Simulation summary

Q: What does r2SCAN give for monoclinic Sc8Cu2Al (No. 12)?
A: The electronic DOS at the Fermi energy is 0.76 per eV per atom.

Q: What does r2SCAN+rVV10 shifted to the HSE06 gap give for triclinic C13H15NO2 (No. 2)?
A: The RI at 589 nm (vibration direction 35° from b) is 1.63, the refractive index at 589 nm at 55° to the c axis is 1.85 and the n(589 nm) at 31° from the a axis is 2.02.

Q: What does r2SCAN give for tetragonal CuAu5Bi4 (No. 79)?
A: The Cu 3d PDOS at EF (states/eV/Cu atom) is 0.13, the Au 5d PDOS at EF (states/eV/Au atom) is 0.11, the Bi 6s PDOS at EF (states/eV/Bi atom) is 0.022 and the Bi 6p PDOS at EF (states/eV/Bi atom) is 0.67.

Task: estimate the r2SCAN+U result for KPb2MoF8 (P2/m).
Answer: ΔE_hull 32 meV atom⁻¹, volumetric mass density 5.94 g/cm3 and energy of formation including the spin-orbit interaction -2.650 eV per atom

Task: estimate the r2SCAN result for orthorhombic VMoIrPt (No. 47) (remark: metallic, and in good metals electrons carry most of the heat).
Answer: K/μ 1.76, longitudinal wave speed cL 5.84 km/s, S-wave velocity VS 3.32 km/s, Debye-averaged speed of sound 3.69 km/s, Debye temperature TD 452 K and minimum lattice thermal conductivity κ_min 1.2 W m-1 K-1

Task: estimate the r2SCAN result for tetragonal HfMo2Al2 (No. 127).
Answer: interband imaginary permittivity ε″ at 0.5 eV 25, interband imaginary permittivity ε″ at 0.75 eV 15, interband imaginary permittivity ε″ at 1 eV 15, interband imaginary permittivity ε″ at 1.25 eV 15, interband imaginary permittivity ε″ at 1.5 eV 18 and interband imaginary permittivity ε″ at 2 eV 17

Task: estimate the HSE06 result for tetragonal Cs2NiO2 (No. 139).
Answer: calculated lowest direct bandgap 4.21 eV

Task: estimate the r2SCAN result for tetragonal Y2Ni4InGa3 (No. 115).
Answer: average atomic basin volume of yttrium from Bader analysis 15.6 Å3, average atomic basin volume of nickel from Bader analysis 16.5 Å3, average atomic basin volume of indium from Bader analysis 19.6 Å3 and average atomic basin volume of gallium from Bader analysis 16.9 Å3

Q: What does r2SCAN+rVV10 give for CrS2 (P-3m1)?
A: The fractional change in magnetic moment per fractional change in volume is 0.44 and the bulk modulus of elasticity is 51.5 GPa.

Q: What does r2SCAN give for tetragonal MnCoPd6 (No. 123)?
A: The Co–Pd nearest-neighbor distance is 2.72 Å, the shortest Pd–Pd bond length is 2.72 Å and the Mn–Pd nearest-neighbor distance is 2.73 Å.

Task: estimate the r2SCAN result for monoclinic Nb2PtS5 (No. 12).
Answer: Fermi-level density of states g(EF) in the presence of SOC 0.12 per eV per atom and spin-orbit-corrected cohesive energy E_coh 5.08 eV per atom

Task: estimate the r2SCAN result for orthorhombic Ti3Ni2Al (No. 26).
Answer: Ti 3d PDOS at EF (states/eV/Ti atom) 0.82, Ni 3d PDOS at EF (states/eV/Ni atom) 0.26 and Al 3p PDOS at EF (states/eV/Al atom) 0.16

Task: estimate the r2SCAN result for monoclinic Y6P2SeS3 (No. 12) (remark: metallic, and in good metals electrons carry most of the heat).
Answer: K/μ 1.56, longitudinal wave speed cL 5.92 km/s, S-wave velocity VS 3.48 km/s, Debye-averaged speed of sound 3.86 km/s, Debye temperature TD 409 K and minimum lattice thermal conductivity κ_min 0.91 W m-1 K-1

Task: estimate the r2SCAN result for tetragonal Tc5Si3 (No. 140).
Answer: bulk modulus B0 282 GPa

Task: estimate the r2SCAN result for monoclinic AuS (No. 15).
Answer: Au–S nearest-neighbor distance 2.37 Å

Q: What does r2SCAN+rVV10 give for Zn3Al2Te6 (R3)?
A: The shear modulus G is 21.8 GPa, the Young's modulus is 55.1 GPa, the Poisson's coefficient ν is 0.26, the volumetric mass density is 5.15 g/cm3, the bulk modulus of elasticity is 38.8 GPa and the universal elastic anisotropy index is 0.26.